According to HSE06 on r²SCAN geometries, an O atom (bonded to 2 In and 2 Zn; 3.18 Å from the defect) at interstitial H (charge +1; as a hydroxyl; nearest metals Ga at 2.3 Å, Zn at 2.6 Å, Zn at 2.8 Å, Ga at 3.3 Å and In at 3.5 Å) in InGaZnO4 (amorphous, low density, 5.24 g/cm³) (remark: such values missed their lab check; a learned potential made the glass) has a nuclear quadrupole coupling constant C_Q of ¹⁷O of -1.37 MHz.